DFT results

GB diffusion of Ta in the Σ5 (310)[001] symmetric tilt GB of fcc Cu was studied in RPBE (remark: the same calculation in r2SCAN missed its lab check), where its migration barrier of the pair of substitutional Ta and a vacancy on Cu sites (along [001]) equals 1.22 eV, its migration barrier of the pair of substitutional Ta and a vacancy on Cu sites (along [1-30]) equals 1.37 eV, its migration barrier of the Ta interstitial or interstitialcy (along [001]) equals 1.23 eV and its migration barrier of the Ta interstitial or interstitialcy (along [1-30]) equals 1.52 eV.